Ca₂Au₂Zn, slab model of the (100) surface, ≈11-Å-thick layer with the outermost Ca substituted by Ba, indices in the ordered crystal's lattice basis; LDA; work function φ: 2.51 eV
tetragonal Hf₄Fe(100) slab (I4/m, No. 87), 7.7 Å thin film; LDA; work function φ: 3.20 eV
CuGaGe (F-43m), (110) surface, 8.2 Å film; r2SCAN+SOC; work function φ: 4.57 eV
tetragonal Ni₇Ge₂Si(100) slab (I4/mmm, No. 139), 5.4 Å thin film; HSE06; work function φ: 4.57 eV
Fe2CoNi3 (P-3m1), (10-10) surface, 8.5 Å film; r2SCAN-L; work function φ: 4.61 eV
BaMnFeP₂, slab model of the (100) surface, ca. 8 Å thick, outermost manganese exchanged for cobalt; r²SCAN (remark: doubtful); work function φ: 3.53 eV
MnPd4 (I4/m), (110) surface, 12.9 Å film; N12 (remark: not the ground state); work function φ: 4.48 eV
monoclinic ZrMo₃C₂N₂(010) slab (C2/m, No. 12), 4.4 Å thin film; r²SCAN; work function φ: 4.27 eV
orthorhombic HfCrSi(010) slab (Pnma, No. 62), 6.8 Å thin film; r2SCAN+rVV10; work function φ: 4.14 eV
C49 TiSi2 (Cmcm), (110) surface, 17.0 Å film; LDA; work function φ: 3.39 eV; vs observed: TiSi2 (Fddd): work function = 3.95 eV
monoclinic PdBr₃ (C2/m, No. 12), isolated sheet, 3 ML; r2SCAN+D3(BJ); work function φ: 5.99 eV
La2CuSi2 (C2/m), (010) surface, 6.3 Å film; HSE06; work function φ: 3.28 eV
Cu3Al (P3m1), (11-20) surface, 4.0 Å film; PBEsol; work function φ: 4.61 eV
trigonal Ni₂Ga₂Al(11-20) slab (P-3m1, No. 164), 8.0 Å thin film; LDA; work function φ: 4.95 eV
La3Ag2Ga4 (C2/m), (010) surface, 9.2 Å film; SOGGA; work function φ: 3.44 eV
Ta3Mo (Pmma), (100) surface, 9.2 Å film; optPBE-vdW; work function φ: 4.83 eV
tetragonal ScTi₄Ir₅(101) slab (P4/mmm, No. 123), 8.7 Å thin film; r2SCAN+SOC; work function φ: 3.85 eV
orthorhombic TaNbNi(110) slab (Fmmm, No. 69), 8.4 Å thin film; HSE06; work function φ: 4.11 eV
orthorhombic CeSI(001) slab (Pbca, No. 61), 3.7 Å thin film; PBEsol; work function φ: 4.19 eV
monoclinic IrPdSi₂(010) slab (P2₁/m, No. 11), 8.8 Å thin film; PBEsol; work function φ: 4.85 eV
tetragonal Ti₄CoSn(101) slab (P4/mcc, No. 124), 8.0 Å thin film; LDA; work function φ: 4.10 eV
Mg₂ScSn₃, slab model of the (100) surface, film thickness ca. 9 Å, Miller indices {110} in the underlying tetragonal lattice, Cd substitution at the outermost Mg positions; LDA; work function φ: 4.34 eV
trigonal Ni₂In₃(11-20) slab (P-3m1, No. 164), 6.5 Å thin film; AM05; work function φ: 4.14 eV
tetragonal SrPdAuAs₂(100) slab (P4/nmm, No. 129), 6.7 Å thin film; vdW-DF3-opt1; work function φ: 4.44 eV
monoclinic Ta₄W₃Mo₄(100) slab (C2/m, No. 12), 14.3 Å thin film; HSE06; work function φ: 3.83 eV
Au2Ag3In2 (C2/m), (100) surface, 9.6 Å film; HSE06 (remark: doubtful); work function φ: 4.14 eV
YPd2Au8, (100) film, about 7 Å thick (on the ordered crystal's own axes), with Ag for the outermost Au; PBEsol; work function φ: 4.68 eV
PdIn2 (Fddd), (010) surface, 9.8 Å film; r2SCAN+SOC; work function φ: 4.14 eV
tetragonal TaAu₅(110) slab (P4/mmm, No. 123), 8.2 Å thin film; PBEsol; work function φ: 4.95 eV
Sc6Sb3AsSe2 (C2/m), (010) surface, 17.7 Å film; HSE06; work function φ: 3.61 eV
Pd₂Au₆Al, slab model of the (100) surface, ≈14-Å-thick layer with the outermost Au substituted by Pt, indices in the ordered crystal's lattice basis; PBEsol; work function φ: 5.24 eV
tetragonal Nb₅Ir₄Pd(110) slab (P4/mmm, No. 123), 4.0 Å thin film; HSE06; work function φ: 4.17 eV